Relaxed structures from a DFT study of atomic N adsorbed on Al/Co-terminated CoAl(110) precovered with 5.5 Al(CH3) per nm²

They can include metastable forms and reference structures, such as a clean host or a free molecule. Learned potentials proposed many of the starting structures, and made any amorphous part.

A slab (Al37C5Co32H15N), relaxed in rev-vdW-DF2 with the first 32 atoms held:
90
Lattice="9.8332 0 0 -3.2777 9.2708 0 0 0 22.5" pbc="T T F"
Al 0 0 6
Co 2.458 0 6
Al 4.917 0 6
Co 7.375 0 6
Co -0.819 2.318 6
Al 1.639 2.318 6
Co 4.097 2.318 6
Al 6.555 2.318 6
Al -1.639 4.635 6
Co 0.819 4.635 6
Al 3.278 4.635 6
Co 5.736 4.635 6
Co -2.458 6.953 6
Al 0 6.953 6
Co 2.458 6.953 6
Al 4.917 6.953 6
Co 0.819 1.159 8.007
Al 3.278 1.159 8.007
Co 5.736 1.159 8.007
Al 8.194 1.159 8.007
Al 0 3.477 8.007
Co 2.458 3.477 8.007
Al 4.917 3.477 8.007
Co 7.375 3.477 8.007
Co -0.819 5.794 8.007
Al 1.639 5.794 8.007
Co 4.097 5.794 8.007
Al 6.555 5.794 8.007
Al -1.639 8.112 8.007
Co 0.819 8.112 8.007
Al 3.278 8.112 8.007
Co 5.736 8.112 8.007
Al 4.879 0.009 10.005
Co 7.359 0 10.009
Co -0.8 2.285 10.03
Al 1.645 2.322 10.014
Co 4.086 2.344 10.03
Al 6.552 2.323 10.004
Al -1.601 4.625 10.004
Co 5.764 4.627 9.988
Al 3.307 4.662 9.955
Co -2.444 6.932 10.022
Al 0.005 6.95 10.049
Co 2.431 6.977 10.001
Al 4.919 6.955 10
Al 6.519 9.235 10.022
Co -0.849 9.268 10.048
Co 0.845 4.644 10.051
Co 4.123 5.794 11.917
Al 3.211 1.207 12.048
Co 5.656 1.166 11.952
Al 0.075 3.422 12.036
Co 7.449 3.486 11.953
Co 2.641 3.67 12
Al 6.57 5.759 12.008
Al -1.671 8.046 12.028
Al 3.254 8.117 11.996
Co 0.629 0.944 12.12
Al 8.058 1.167 12.099
Al 1.72 5.852 12.094
Co 5.671 8.033 12.123
Al 5.031 3.515 12.182
Co -0.763 5.741 12.153
Co 0.785 8.161 12.153
N 1.654 2.33 12.571
Al 5.055 0.213 13.934
Al 8.119 4.395 13.937
Al 4.714 6.662 13.91
Al -0.032 6.976 14.02
Al 6.398 9.12 14.022
C 0.023 0.226 15.944
C 5.318 0.496 15.866
C 8.016 3.994 15.862
C 4.592 6.468 15.869
H 6.186 1.156 16.023
H 7.647 2.964 15.991
C -0.152 7.071 15.99
H 0.651 1.118 16.099
H 4.054 5.542 16.125
H 4.441 1.001 16.305
H 5.587 6.425 16.341
H 4.055 7.315 16.326
H -0.155 8.112 16.347
H 8.872 0.419 16.401
H -0.836 4.069 16.356
H 7.321 4.661 16.396
H -1.055 6.576 16.374
H 0.717 6.569 16.449
H 2.204 8.838 16.431
H -2.796 8.656 16.487

A slab (Al37C5Co32H15N), relaxed in rev-vdW-DF2 with the first 32 atoms held:
90
Lattice="9.8332 0 0 -3.2777 9.2708 0 0 0 22.5" pbc="T T F"
Al 0 0 6
Co 2.458 0 6
Al 4.917 0 6
Co 7.375 0 6
Co -0.819 2.318 6
Al 1.639 2.318 6
Co 4.097 2.318 6
Al 6.555 2.318 6
Al -1.639 4.635 6
Co 0.819 4.635 6
Al 3.278 4.635 6
Co 5.736 4.635 6
Co -2.458 6.953 6
Al 0 6.953 6
Co 2.458 6.953 6
Al 4.917 6.953 6
Co 0.819 1.159 8.007
Al 3.278 1.159 8.007
Co 5.736 1.159 8.007
Al 8.194 1.159 8.007
Al 0 3.477 8.007
Co 2.458 3.477 8.007
Al 4.917 3.477 8.007
Co 7.375 3.477 8.007
Co -0.819 5.794 8.007
Al 1.639 5.794 8.007
Co 4.097 5.794 8.007
Al 6.555 5.794 8.007
Al -1.639 8.112 8.007
Co 0.819 8.112 8.007
Al 3.278 8.112 8.007
Co 5.736 8.112 8.007
Al 0.015 0.036 9.955
Al 1.64 2.321 10
Co 4.103 2.303 10.009
Al 6.562 2.316 10.004
Co 8.997 2.341 9.988
Co 0.795 4.641 10.022
Al 3.256 4.589 10.022
Co 5.699 4.643 10.03
Al 8.172 4.667 10.004
Co 2.466 6.924 10.047
Al -0.004 6.957 10.049
Al 4.919 6.96 10.014
Al 1.66 9.238 10.005
Co -0.788 9.253 10
Co 4.126 9.269 10.03
Co -2.459 6.98 10.05
Co 0.811 1.182 11.917
Al 3.293 1.137 11.994
Co 5.771 1.086 11.952
Al -0.037 3.478 12.011
Co 7.36 3.549 11.954
Al 1.588 5.741 12.026
Al 6.479 5.847 12.035
Al 3.346 8.065 12.047
Co 5.858 8.349 12
Co 2.406 3.388 12.123
Al 4.97 3.35 12.101
Co 3.958 5.542 12.121
Al -1.61 8.207 12.094
Al 8.193 1.279 12.182
Co -0.888 5.829 12.153
Co 0.878 8.095 12.152
N 4.923 6.971 12.571
Al 5.076 0.199 13.934
Al 1.442 2.02 13.909
Al 7.99 4.487 13.937
Al 3.182 4.439 14.023
Al 0.037 6.928 14.02
C 5.269 0.529 15.866
C 1.328 1.819 15.869
C 7.633 4.274 15.862
C 3.469 4.734 15.945
H 5.629 1.558 16.027
H 6.789 3.578 15.992
C 0.18 6.841 15.989
H 0.799 0.886 16.123
H 3.987 5.692 16.112
H 2.322 1.793 16.342
H 0.773 2.654 16.326
H 7.363 5.229 16.34
H 1.172 7.167 16.336
H 2.744 9.12 16.299
H 4.337 0.394 16.433
H -1.342 3.857 16.412
H 4.096 3.934 16.37
H 0 5.827 16.373
H 2.524 4.75 16.511
H -0.567 7.506 16.456

A slab (Al37C5Co32H15N), relaxed in rev-vdW-DF2 with the first 32 atoms held:
90
Lattice="9.8332 0 0 -3.2777 9.2708 0 0 0 22.5" pbc="T T F"
Al 0 0 6
Co 2.458 0 6
Al 4.917 0 6
Co 7.375 0 6
Co -0.819 2.318 6
Al 1.639 2.318 6
Co 4.097 2.318 6
Al 6.555 2.318 6
Al -1.639 4.635 6
Co 0.819 4.635 6
Al 3.278 4.635 6
Co 5.736 4.635 6
Co -2.458 6.953 6
Al 0 6.953 6
Co 2.458 6.953 6
Al 4.917 6.953 6
Co 0.819 1.159 8.007
Al 3.278 1.159 8.007
Co 5.736 1.159 8.007
Al 8.194 1.159 8.007
Al 0 3.477 8.007
Co 2.458 3.477 8.007
Al 4.917 3.477 8.007
Co 7.375 3.477 8.007
Co -0.819 5.794 8.007
Al 1.639 5.794 8.007
Co 4.097 5.794 8.007
Al 6.555 5.794 8.007
Al -1.639 8.112 8.007
Co 0.819 8.112 8.007
Al 3.278 8.112 8.007
Co 5.736 8.112 8.007
Co 2.423 0.006 10.033
Al 4.886 0.021 9.99
Al 1.653 2.314 10.03
Co 4.085 2.342 10.032
Al 6.562 2.328 10.018
Al -1.605 4.61 10.04
Co 5.78 4.626 9.997
Al 3.303 4.667 9.954
Co -2.447 6.922 10.021
Al 0.002 6.939 10.016
Co 2.447 6.981 9.982
Al 4.915 6.962 9.997
Al 6.528 9.229 10.017
Co 4.077 9.263 10.006
Co -0.802 2.296 10.052
Co 0.837 4.628 10.051
Co 4.117 5.828 11.907
Al 8.128 1.101 12.016
Co 5.69 1.211 11.961
Co 2.606 3.666 11.99
Al 6.567 5.768 12.012
Al -1.651 8.034 12.024
Co 0.773 8.131 11.956
Co 0.666 0.924 12.12
Al 3.274 1.158 12.138
Al 0.079 3.417 12.073
Al 4.954 3.565 12.066
Al 1.727 5.859 12.051
Co 5.662 8.024 12.118
Al 3.185 8.163 12.075
Co 7.427 3.447 12.154
Co -0.753 5.751 12.152
N 1.678 2.306 12.583
Al 6.411 2.115 13.936
Al 4.688 6.673 13.914
Al 0.193 7.135 13.935
Al -1.637 4.646 14.021
Al 6.438 9.081 14.011
C 0.137 0.11 15.939
C 6.201 1.799 15.869
C 4.508 6.51 15.871
C 0.529 7.374 15.86
H 5.836 0.773 16.033
C 8.077 4.73 15.992
H 1.372 8.071 15.988
H 0.854 0.929 16.11
H 3.868 5.65 16.121
H 5.449 2.486 16.292
H 4.048 7.412 16.306
H 9.02 0.377 16.428
H 7.131 1.932 16.442
H -0.967 4.106 16.447
H 7.111 4.355 16.359
H -1.62 5.753 16.371
H 0.788 6.429 16.361
H 5.481 6.367 16.366
H -0.338 7.806 16.386
H -2.758 8.479 16.442

A slab (Al37C5Co32H15N), relaxed in rev-vdW-DF2 with the first 32 atoms held:
90
Lattice="9.8332 0 0 -3.2777 9.2708 0 0 0 22.5" pbc="T T F"
Al 0 0 6
Co 2.458 0 6
Al 4.917 0 6
Co 7.375 0 6
Co -0.819 2.318 6
Al 1.639 2.318 6
Co 4.097 2.318 6
Al 6.555 2.318 6
Al -1.639 4.635 6
Co 0.819 4.635 6
Al 3.278 4.635 6
Co 5.736 4.635 6
Co -2.458 6.953 6
Al 0 6.953 6
Co 2.458 6.953 6
Al 4.917 6.953 6
Co 0.819 1.159 8.007
Al 3.278 1.159 8.007
Co 5.736 1.159 8.007
Al 8.194 1.159 8.007
Al 0 3.477 8.007
Co 2.458 3.477 8.007
Al 4.917 3.477 8.007
Co 7.375 3.477 8.007
Co -0.819 5.794 8.007
Al 1.639 5.794 8.007
Co 4.097 5.794 8.007
Al 6.555 5.794 8.007
Al -1.639 8.112 8.007
Co 0.819 8.112 8.007
Al 3.278 8.112 8.007
Co 5.736 8.112 8.007
Co 2.426 0.005 10.035
Al 4.882 0.011 10.009
Co -0.798 2.281 10.029
Al 1.63 2.326 10.005
Co 4.078 2.347 10.024
Al 6.557 2.326 10.014
Al -1.614 4.609 9.994
Co 0.857 4.632 10.022
Co 5.743 4.649 10.015
Al 3.32 4.679 9.99
Al 4.924 6.949 10.037
Co 7.372 6.937 10.008
Al 0.002 6.96 10.017
Co 2.459 6.977 10.018
Al 6.512 9.227 9.993
Co 4.078 9.261 10.014
Co 7.441 3.479 11.94
Co 0.626 0.968 12.042
Co 5.654 1.138 11.972
Al 3.209 1.205 12.028
Co 2.634 3.686 12.035
Co -0.767 5.77 11.973
Al 1.654 5.858 12.004
Al -1.666 8.052 12.012
Al 3.26 8.124 12.038
Al 8.047 1.172 12.08
Al 0.015 3.488 12.119
Al 5.045 3.453 12.095
Al 6.656 5.742 12.071
Co 4.158 5.826 12.138
Co 5.701 8.065 12.132
Co 0.775 8.152 12.135
N 1.621 2.336 12.515
Al 4.98 0.162 13.942
Al -0.117 6.805 13.931
Al 9.728 0.024 13.997
Al 3.296 4.671 13.995
Al 5.036 6.874 14.027
C 2.891 4.153 15.85
C 5.121 0.319 15.902
C 0.137 0.626 15.854
H 0.383 1.7 15.853
H 1.936 3.606 15.879
C -0.272 6.642 15.889
C 5.277 6.715 15.995
H -1.024 5.88 16.148
H 5.875 1.076 16.172
H 3.674 3.475 16.231
H 4.159 0.631 16.341
H 5.263 5.661 16.313
H 0.686 6.333 16.339
H 6.231 7.15 16.325
H 0.96 0.092 16.354
H -0.561 7.592 16.366
H 2.123 8.638 16.381
H 9.063 0.481 16.46
H 2.825 5.005 16.543
H 4.471 7.236 16.538

A slab (Al37C5Co32H15), relaxed in rev-vdW-DF2 with the first 32 atoms held:
89
Lattice="9.8332 0 0 -3.2777 9.2708 0 0 0 22.5" pbc="T T F"
Al 0 0 6
Co 2.458 0 6
Al 4.917 0 6
Co 7.375 0 6
Co -0.819 2.318 6
Al 1.639 2.318 6
Co 4.097 2.318 6
Al 6.555 2.318 6
Al -1.639 4.635 6
Co 0.819 4.635 6
Al 3.278 4.635 6
Co 5.736 4.635 6
Co -2.458 6.953 6
Al 0 6.953 6
Co 2.458 6.953 6
Al 4.917 6.953 6
Co 0.819 1.159 8.007
Al 3.278 1.159 8.007
Co 5.736 1.159 8.007
Al 8.194 1.159 8.007
Al 0 3.477 8.007
Co 2.458 3.477 8.007
Al 4.917 3.477 8.007
Co 7.375 3.477 8.007
Co -0.819 5.794 8.007
Al 1.639 5.794 8.007
Co 4.097 5.794 8.007
Al 6.555 5.794 8.007
Al -1.639 8.112 8.007
Co 0.819 8.112 8.007
Al 3.278 8.112 8.007
Co 5.736 8.112 8.007
Co 7.377 0.001 10.006
Al 1.646 2.326 10.011
Co 4.104 2.314 10.002
Al 6.546 2.326 9.996
Co 9.011 2.314 9.995
Al -1.621 4.638 10.012
Al 3.283 4.622 10.007
Co 5.739 4.636 9.996
Co 0.812 4.651 10.02
Al 0.011 6.947 10.05
Co -2.449 6.952 10.02
Co 2.447 6.956 10.014
Al 4.921 6.957 10.016
Co -0.815 9.258 10.012
Al 1.622 9.267 10.015
Al 6.541 9.268 10.017
Co 2.493 3.489 11.947
Co 7.393 3.497 11.941
Co 0.784 1.126 11.963
Co 5.691 1.161 11.952
Co 4.118 5.794 11.967
Al 6.56 5.782 12.01
Al -1.642 8.112 12.014
Al 3.279 8.12 12
Al 3.205 1.195 12.082
Al 8.121 1.209 12.079
Al 0.063 3.411 12.066
Co -0.796 5.763 12.142
Al 1.712 5.768 12.105
Co 0.824 8.122 12.136
Co 5.729 8.12 12.12
Al 4.944 3.489 12.188
Al 0.075 0.161 13.934
Al 5.056 0.202 13.93
Al 8.097 4.387 13.926
Al 4.81 6.8 13.922
Al -0.027 6.968 14.009
C 0.14 0.363 15.89
C 5.295 0.505 15.86
C 7.998 3.99 15.852
C 4.706 6.635 15.882
H 6.153 1.177 16.018
H 7.638 2.957 15.983
C -0.141 7.057 15.979
H 0.756 1.234 16.163
H 4.143 5.731 16.16
H 8.963 0.52 16.304
H 4.406 1.002 16.283
H -0.854 4.074 16.344
H 5.707 6.568 16.338
H 4.205 7.506 16.334
H -0.147 8.097 16.337
H 7.297 4.654 16.383
H -1.043 6.559 16.363
H 0.73 6.556 16.433
H -2.715 8.746 16.386
H 2.188 8.854 16.435
